{"formula": "reaction Ir(MeCp)(chd)* → Ir(cyclo[CH2CHCHCHCHCH])(MeCp)* + H* on Ir(111) precovered with 5.6 NH per nm²", "case": "1.61 nm² cell, chd: 1,3-cyclohexadiene", "xc": "RPBE//rev-vdW-DF2", "remark": "the layer has a lower arrangement that the search missed; the search may have missed a lower arrangement of the layer", "transition-state energy referenced to the vapor-phase reactant [eV]": 1.96}